Computed values

Q: What does r²SCAN give for the (11-20) surface of Co4Pd (space group R-3m) (8.9 Å film)?
A: The density of states within about 0.2 eV of the Fermi level is 0.800 states/eV per atom, the spin polarisation near the Fermi level is -66.44 % and the largest spin moment on one atom is 2.143 μB.

Q: What does HSE06 give for Y₃CoAl₃Sn₂ (space group P6̄2m)?
A: The density of states within about 0.2 eV of the Fermi level is 0.216 states/eV per atom.